amorphous 57Ta2O5-43La2O3 (mol%) by r2SCAN with HSE06's shift (remark: a learned potential made the glass) → computed optical band gap Eg from the Tauc plot 5.02 eV, refractive index (633 nm) 2.053
amorphous In43Ge30Zn27 oxide by r2SCAN with HSE06's shift (remark: a learned potential made the glass) → computed optical band gap Eg from the Tauc plot 2.43 eV, refractive index (633 nm) 2.000
amorphous 80.2TiO2-9.9Nb2O5-9.9SiO2 (mol%) by r2SCAN with HSE06's shift (remark: a learned potential made the glass) → computed optical band gap Eg from the Tauc plot 4.08 eV, refractive index (633 nm) 2.290
amorphous 52.3PbO-34.1HfO2-13.6Al2O3 (mol%) by r2SCAN with HSE06's shift (remark: a learned potential made the glass) → computed optical band gap Eg from the Tauc plot 3.37 eV, refractive index (633 nm) 2.169